Compound & Space group & Case & measured & Functional & Result \\
\hline
SrZrN$_2$ & R-3m, #166 & - & - & r²SCAN & Voigt–Reuss–Hill shear modulus 117.0 GPa; modulus of elasticity (Hill average) 283.0 GPa; elastic stiffness c11 326.0 GPa; elastic stiffness c12 84.70 GPa; elastic stiffness c13 72.35 GPa \\
Nb6IrRh & Pm-3 & - & - & PET-OMAD-S (machine-learned potential) & Voigt–Reuss–Hill shear modulus 78.82 GPa; modulus of elasticity (Hill average) 208.3 GPa; highest zone-center phonon frequency of the computed cell 267.9 cm⁻¹; energy relative to the composition-weighted average of Nb$_3$Rh and Nb$_3$Ir in their Pm-3n forms -0.257 meV per atom; Poisson's ratio from the Hill-averaged bulk and shear moduli 0.321; speed of sound (longitudinal, polycrystalline) 5.316 km/s \\
La$_3$Y$_2$Ta$_2$O$_{12}$ & Cm, #8 & - & - & GGA-PBEsol & Voigt–Reuss–Hill shear modulus 61.55 GPa; modulus of elasticity (Hill average) 162.3 GPa; highest zone-center phonon frequency of the computed cell 729.7 cm⁻¹; energy relative to the composition-weighted average of La$_5$Ta$_2$O$_{12}$ and Y$_5$Ta$_2$O$_{12}$ in their C2/m forms 24.32 meV per atom; Poisson's ratio from the Hill-averaged bulk and shear moduli 0.318; speed of sound (longitudinal, polycrystalline) 5.751 km/s \\
Lu$_2$ScBiO$_6$ & R3, #146 & - & - & MACE-MPA-0+D3(BJ) (machine-learned potential) & Voigt–Reuss–Hill shear modulus 61.80 GPa; modulus of elasticity (Hill average) 163.1 GPa; elastic stiffness c11 257.8 GPa; elastic stiffness c12 136.7 GPa; elastic stiffness c13 101.3 GPa; elastic stiffness c33 188.5 GPa \\
CaPdGa$_2$Si & I4mm, #107 & - & - & PET-OMat-S (machine-learned potential) & Voigt–Reuss–Hill shear modulus 29.47 GPa; modulus of elasticity (Hill average) 78.00 GPa; elastic stiffness c11 92.30 GPa; elastic stiffness c12 52.10 GPa; elastic stiffness c13 63.40 GPa; elastic stiffness c33 139.1 GPa \\
Re$_2$MoS$_3$Se$_2$Te & Cm, #8 & - & - & rVV10 & Voigt–Reuss–Hill shear modulus 26.47 GPa; modulus of elasticity (Hill average) 66.95 GPa; highest zone-center phonon frequency of the computed cell 390.6 cm⁻¹; Poisson's ratio from the Hill-averaged bulk and shear moduli 0.265 \\
In2GaAlSb3P & P1 & - & - & GGA-PBEsol & Voigt–Reuss–Hill shear modulus 27.84 GPa; modulus of elasticity (Hill average) 71.11 GPa; highest zone-center phonon frequency of the computed cell 386.9 cm⁻¹; energy relative to the composition-weighted average of In$_2$GaAlP$_4$ and In$_2$GaAlSb$_4$ in their I-4 forms 22.40 meV per atom; Poisson's ratio from the Hill-averaged bulk and shear moduli 0.277; empirically estimated Vickers hardness 4.203 GPa \\
γ-cuprous iodide & F-43m, #216 & at 1 GPa & CuI (sphalerite, F-43m) at ambient pressure: C11 = 45.1 GPa, C12 = 30.7 GPa, C44 = 18.2 GPa & PET-OMAD-S (machine-learned potential) & Voigt–Reuss–Hill shear modulus 14.74 GPa; modulus of elasticity (Hill average) 40.52 GPa; elastic stiffness c11 64.49 GPa; elastic stiffness c12 48.38 GPa; elastic stiffness c44 22.07 GPa; Poisson's ratio from the Hill-averaged bulk and shear moduli 0.374 \\